First-principles data

Task: estimate the DFT (r2SCAN) result for Ta incorporated on the Al sublattice in ordered In$_{0.25}$Al$_{0.75}$P (space group P$\bar{4}$3m, cubic) (alloy with an ordered atomic arrangement).
Answer: Q$_{Bader}$(Ta), q = +2 1.76 e, Q$_{Bader}$(Ta), q = +1 1.61 e and Q$_{Bader}$(Ta), q = 0 1.42 e

Task: estimate the DFT (r2SCAN) result for Ta incorporated on the Zr sublattice in ordered Hf$_{0.5}$Zr$_{0.5}$O$_{2}$ (space group P2$_{1}$, monoclinic) (alloy with an ordered atomic arrangement).
Answer: Q$_{Bader}$(Ta), q = -3 1.62 e

Q: What does DFT (r2SCAN) give for Ta incorporated on the Al sublattice in rhombohedral AlLaO$_{3}$?
A: The Q$_{Bader}$(Ta), q = +2 is 2.98 e.

Q: What does DFT (r2SCAN) give for Ta incorporated on the Ga sublattice in ordered Ga$_{0.75}$Al$_{0.25}$P (space group P$\bar{4}$3m, cubic) (alloy with an ordered atomic arrangement)?
A: The Q$_{Bader}$(Ta), q = +2 is 1.76 e, the Q$_{Bader}$(Ta), q = +1 is 1.61 e and the Q$_{Bader}$(Ta), q = 0 is 1.42 e.